According to rev-vdW-DF2, a lone O adatom on free-standing phosphorene-like (puckered) monolayer GeS (remark: the same atoms are lower as another defect; depends on the cell's size; not checked against measurements) has a binding energy of the free neutral atom to the sheet (positive if bound) of 4.38 eV. According to r2SCAN+rVV10, intralayer W interstitial in free-standing monolayer 2H-WSe₂ (remark: the same atoms are lower as another defect; not checked against measurements) has a binding energy of the free neutral atom to the sheet (positive if bound) of 2.66 eV. At the rev-vdW-DF2 level, an adatom of H on free-standing monolayer WS2 (2H) under 2% biaxial compression (remark: not checked against measurements) shows a binding energy of the free neutral atom to the sheet (positive if bound) of 0.54 eV. According to rev-vdW-DF2, nickel adatom on free-standing single-layer 1T-PtSe₂ (remark: not checked against measurements) has a binding energy of the free neutral atom to the sheet (positive if bound) of 2.98 eV. According to r2SCAN+rVV10, interstitial vanadium inside the layer in free-standing monolayer 2H-MoTe2 (remark: not checked against measurements) has a binding energy of the free neutral atom to the sheet (positive if bound) of 4.08 eV. According to HSE06, a lone O adatom on free-standing phosphorene-like (puckered) monolayer SnS (remark: not checked against measurements) has a binding energy of the free neutral atom to the sheet (positive if bound) of 3.69 eV. According to rev-vdW-DF2, F adatom on free-standing monolayer h-BN (remark: not checked against measurements) has a binding energy of the free neutral atom to the sheet (positive if bound) of 2.03 eV. At the rev-vdW-DF2 level, isolated carbon adatom on an unsupported 2H-MoSe₂ monolayer (remark: the same atoms are lower as another defect; not checked against measurements) shows a binding energy of the free neutral atom to the sheet (positive if bound) of 2.42 eV. At the rev-vdW-DF2 level, an adatom of Bi on free-standing monolayer 1T-ZrS2 (remark: not checked against measurements) shows a binding energy of the free neutral atom to the sheet (positive if bound) of 1.07 eV. According to rev-vdW-DF2, an adatom of H on free-standing monolayer PdSe2 (pentagonal) (remark: not checked against measurements) has a binding energy of the free neutral atom to the sheet (positive if bound) of 1.43 eV. According to HSE06, an adatom of Se on free-standing monolayer 1T-SnSe2 (remark: not checked against measurements) has a binding energy of the free neutral atom to the sheet (positive if bound) of 1.54 eV. At the HSE06 level, an adatom of H on free-standing monolayer MoS2 (2H) under 4% biaxial tension (remark: depends on the cell's size; not checked against measurements) shows a binding energy of the free neutral atom to the sheet (positive if bound) of 1.07 eV. At the r2SCAN+rVV10 level, interstitial Ga inside the layer in free-standing monolayer GaSe (remark: the same atoms are lower as another defect; not checked against measurements) shows a binding energy of the free neutral atom to the sheet (positive if bound) of 0.21 eV. At the HSE06 level, an adsorbed Pt atom on an isolated single layer of 2D arsenic in the buckled honeycomb phase (remark: the same atoms are lower as another defect; depends on the cell's size; not checked against measurements) shows a binding energy of the free neutral atom to the sheet (positive if bound) of 3.33 eV. According to rev-vdW-DF2, the in-layer W interstitial in free-standing 2H Janus WSSe monolayer (remark: the same atoms are lower as another defect; not checked against measurements) has a binding energy of the free neutral atom to the sheet (positive if bound) of 3.06 eV. According to HSE06, gold adatom on free-standing single-layer 1T-HfSe₂ (remark: not checked against measurements) has a binding energy of the free neutral atom to the sheet (positive if bound) of 0.86 eV.